Within PBEsol+D3(BJ), a (11-20) thin film of BeRb4P2 (around 9 Å in thickness, indices relative to the ordered structure's axes, outermost Be exchanged for Sn) is found to have an ionization potential (IP) of 2.68 eV.
Cd incorporated on the Zr sublattice in t-zirconium oxide (on 1 of 16 sublattice sites) was studied in r²SCAN, where its ΔE_sub equals 11.60 eV.
Within HSE06, Cd substituting for In in In2AsBi (I-42d) (1 in 16) is found to have a largest local magnetic moment (spin contribution) of 0.056 Bohr magnetons.
The (100) facet of In3B2PAs4 (Imm2, orthorhombic) (3.8 Å thick layer) was studied in PET-OMat-S (machine-learned potential), where its surface formation energy equals 0.32 J m-2.